[vdW-DF3-opt1] KAlSe2 (I-42d): hole conductivity effective mass (directional harmonic mean) = 0.628 m_0
[OFR2] ZnSnAsP (I2_12_12_1), under uniaxial strain of +2.4% in the [100] direction: hole conductivity effective mass (directional harmonic mean) = 0.091 m_0
[PBEsol] Pb2YNbO6 (C2/m): hole conductivity effective mass (directional harmonic mean) = 0.761 m_0, median energy of optical transitions = 5.598 eV
[TASK] AgAlS2 (P3m1), [1-100]–[0001] shear strain: +3%: hole conductivity effective mass (directional harmonic mean) = 0.763 m_0
[PBEsol] Be2Zn2S3Se (P3m1): hole conductivity effective mass (directional harmonic mean) = 0.433 m_0, shear modulus (VRH average) = 42.06 GPa, Hill-averaged Young's modulus = 107.5 GPa, c11 = 134.1 GPa, c12 = 54.47 GPa
[r2SCAN] Y2S3 (Fddd), (001) in-plane biaxial strain of +2%, no out-of-plane cell relaxation: hole conductivity effective mass (directional harmonic mean) = 0.646 m_0, E_strain = 7.356 meV/atom, mean biaxial stress (tension positive) = 2.257 GPa
[PBEsol] NaAuO2 (Cmcm), +3% uniaxial strain along [010], other dimensions held (remark: doubtful): hole conductivity effective mass (directional harmonic mean) = 2.112 m_0, E_strain = 4.218 meV/atom
[r2SCAN] Si2GeC3 (Cm), -1.6% (100) biaxial strain: hole conductivity effective mass (directional harmonic mean) = 0.616 m_0, mean biaxial stress (tension positive) = -9.988 GPa
[HSE06] Bi2WO6 (Aea2) (remark: doubtful): hole conductivity effective mass (directional harmonic mean) = 6.159 m_0
[PBEsol] orthorhombic InVO4, (001) in-plane biaxial strain of +3%, no out-of-plane cell relaxation: hole conductivity effective mass (directional harmonic mean) = 2.045 m_0, E_strain = 16.00 meV/atom, mean biaxial stress (tension positive) = 6.034 GPa
[WC] AlBN2 (P-4m2), -1.5% (110) biaxial strain (remark: doubtful): hole conductivity effective mass (directional harmonic mean) = 0.891 m_0
[SCAN+rVV10] C3H12InN (R3m), at 3 GPa (remark: doubtful): hole conductivity effective mass (directional harmonic mean) = 1.202 m_0
[r2SCAN] Pb2NbIrO6 (Fm-3m), lattice fixed to that of Ba2NbIrO6 (remark: doubtful): hole conductivity effective mass (directional harmonic mean) = 1.710 m_0
[r2SCAN] MgHCl (P6_3/mmc), +2.25% (11-20) biaxial strain: hole conductivity effective mass (directional harmonic mean) = 0.861 m_0, E_strain = 3.054 meV/atom, mean biaxial stress (tension positive) = 1.166 GPa
[PBEsol+D3(BJ)] C4H8N2O2Se (P-1), +1% biaxial strain in the (010) plane: hole conductivity effective mass (directional harmonic mean) = 4.499 m_0
[HSE06] Cd4Se3Te, sheet (remark: doubtful: the gap is so narrow that the bands may be inverted): hole conductivity effective mass (directional harmonic mean) = 0.208 m_0
[TPSS] SnSi5 (P2/c): hole conductivity effective mass (directional harmonic mean) = 0.190 m_0
[r2SCAN] RbKNaP (P6_3mc): hole conductivity effective mass (directional harmonic mean) = 1.107 m_0, shear modulus (VRH average) = 10.65 GPa, Hill-averaged Young's modulus = 26.55 GPa, c11 = 36.91 GPa, c12 = 11.88 GPa
[LDA] Ca4Sb2S (I4/mmm): hole conductivity effective mass (directional harmonic mean) = 0.284 m_0
[BLYP] Mg5ZnSe3Te3 (P3m1), +1.5% biaxial strain in the (11-20) plane: hole conductivity effective mass (directional harmonic mean) = 0.364 m_0, E_strain = 2.993 meV/atom, mean biaxial stress (tension positive) = 0.985 GPa
[r2SCAN+D3(BJ)-ATM] C7H5As (Pc) (remark: doubtful): hole conductivity effective mass (directional harmonic mean) = 1.809 m_0
[LAK] α-TeO2 (P4_12_12), +3% (001) biaxial strain: hole conductivity effective mass (directional harmonic mean) = 3.567 m_0, median energy of optical transitions = 6.598 eV, E_strain = 6.107 meV/atom, mean biaxial stress (tension positive) = 2.299 GPa
[LDA] ZnO (P3m1), +2.4% uniaxial strain along [11-20]: hole conductivity effective mass (directional harmonic mean) = 0.443 m_0; vs experimental value: unstrained ZnO (P63mc): hole mass = 0.59 m_e (overall value)
[MVS] ZrS2 (P6_3mc): hole conductivity effective mass (directional harmonic mean) = 0.871 m_0
[r2SCAN] Na2BaSrB2O6 (C2/m), C2/m configuration, 60% heteroatomic pairs (remark: doubtful): hole conductivity effective mass (directional harmonic mean) = 4.932 m_0
[mBEEF] Cs2NaScCl6 double perovskite, -1% (001) biaxial strain (remark: doubtful): hole conductivity effective mass (directional harmonic mean) = 1.938 m_0
[mBJ] C5FeO5 (C2/c), at 6 GPa (remark: doubtful): hole conductivity effective mass (directional harmonic mean) = 7.779 m_0
[rVV10] C7H5Br2NO2 (P-1), under uniaxial strain of -1% in the [010] direction: hole conductivity effective mass (directional harmonic mean) = 3.020 m_0, E_strain = 0.148 meV/atom, uniaxial stress (tension positive) = -0.363 GPa
[r2SCAN] Zr6MoWN12 (Cm), +1.5% uniaxial strain along [010] (remark: doubtful): hole conductivity effective mass (directional harmonic mean) = 1.530 m_0
[r2SCAN+D3(BJ)] PdTe2Br6 (P-1): hole conductivity effective mass (directional harmonic mean) = 1.570 m_0
[r2SCAN] In4GaB2N7 (Imm2): hole conductivity effective mass (directional harmonic mean) = 0.266 m_0
[r2SCAN] CuInSi2O6 (R3), (0001) in-plane biaxial strain of +1%, no out-of-plane cell relaxation (remark: doubtful): hole conductivity effective mass (directional harmonic mean) = 4.230 m_0